DFT results

| compound | space group | lab value | functional | result |
|---|---|---|---|---|
| Fr2HCl | R-3m | - | r²SCAN+rVV10 | chlorine electric field gradient (V_zz) 0.34 ×10²¹ V/m²; η of the EFG at Cl 0.00; magnitude of the Cl quadrupole coupling constant 0.678 MHz; highest ν_NQR(Cl) 0.339 MHz |
| Fe5Si3 | Cmmm | - | DFT-r2SCAN | bare plasma frequency ω_pl 2.42 eV; v_F,rms 3.12 ×10⁵ m/s; interconnect figure of merit ρλ 27.7 ×10⁻¹⁶ Ω m²; lowest plasma frequency ω_p 0.85 eV; largest principal value of ω_p 3.46 eV; ρ × λ (best axis) 14.5 ×10⁻¹⁶ Ω m² |
| LiAgF5 | I-4 | - | DFT-r2SCAN | Ag 4d orbital occupancy per atom 8.6; DOS-weighted average of E − E_F over occupied Ag 4d states -5.06 eV; F 2p orbital occupancy per atom 5.5; DOS-weighted average of E − E_F over occupied F 2p states -2.65 eV |
| SrCa2Cu | Cmcm | - | DFT-r2SCAN | worst-axis resistivity scaling figure of merit ρ_0 × λ 24.5 ×10⁻¹⁶ Ω m² |
| Ir2TiIn | P4/mmm | - | DFT-r2SCAN | bulk elastic modulus 206 GPa |
| cristobalite-like germanium diselenide | I-42d | GeSe2 (P21/c): band gap = 2.5 eV (crystalline); GeSe2 (amorphous): optical gap = 2.2 eV (optical absorption) | GW (G₀W₀@r²SCAN) | calculated min. direct gap 3.00 eV; quasiparticle residue at the top of the valence band 0.76; QP renormalization factor Z_CBM 0.78; calculated E_gap with SO coupling 2.72 eV; calculated lowest direct bandgap including spin-orbit interaction 2.93 eV |
| Ba2MnScSe5 | Cmc21 | - | r²SCAN+rVV10 | density of states at the Fermi level 0.27 per eV per atom |
| CsNaPuCl6 | P-31c | - | r²SCAN+U | Bader partial charge averaged over Cs sites 0.91 e; Bader partial charge averaged over Na sites 0.89 e; Bader partial charge averaged over Pu sites 2.31 e; Bader partial charge averaged over Cl sites -0.69 e |
| Cm2Br5 | P21/m | - | r²SCAN+rVV10 | convex hull distance ΔE_hull 0.0 meV/atom; E_coh per atom 4.21 eV/atom; D_calc 7.08 g cm⁻³; total magnetic moment 0.00 μB per formula unit; formation enthalpy with spin-orbit coupling -1.938 eV/atom |
| Sr4Ta3VO12 | Im-3m | - | r²SCAN+U | average volume per atom 13 Å³/atom |
| AlSnSe2 | I4/mcm | - | r²SCAN+rVV10 | elastic constant C11 68.5 GPa; elastic constant C12 35.0 GPa; elastic constant C13 14.2 GPa; elastic constant C33 95.9 GPa; elastic constant C44 14.5 GPa; elastic constant C66 4.6 GPa |
| NbCoGa | P-62m | - | DFT-r2SCAN | Bader partial charge averaged over Nb sites 1.04 e; Bader partial charge averaged over Co sites -0.82 e; Bader partial charge averaged over Ga sites -0.22 e |